Simulation summary

According to r²SCAN, HfOS3Sn in Cm, No. 8 has an electron effective mass of 0.43 m_e.